| Compound | Symmetry | System | Theory | Remark | net spin moment [μB/atom] |
|---|---|---|---|---|---|
| Fe-Co-Pt-Ni compound Fe2CoPt3Ni2 | R3m | - | DFT-PBE | - | 1.2 |
| VSb2 | I4/mcm | (101) surface, 6.3 Å film | DFT (r2SCAN) | doubtful | 0.3 |